Within DFT-r2SCAN, thortveitite-type As2Mn2O7 (spins ferromagnetic) is found to have a maximum local spin moment of 4.563 Bohr magnetons.